Calculated properties

Ru2NbGa in P4/mmm, no. 123 by DFT (r2SCAN) -> volume per atom 14.7 Å³ per atom
Rb in I41/amd, no. 141 by DFT (r2SCAN) -> DOS at EF 0.88 per eV per atom
Ca2Mg3Au2Al in Cm, no. 8 by DFT (r2SCAN) -> ε′(633 nm) -8.2, imaginary part of the dielectric constant at a wavelength of 633 nm 14
Sr2IrPdGa4 in Amm2, no. 38 by DFT (r2SCAN) -> Vzz(Pd) 6.94 ×10²¹ V/m², ηQ(Pd) 0.24, magnitude of the Pd quadrupole coupling constant 111 MHz, highest ν_NQR(Pd) 32.9 MHz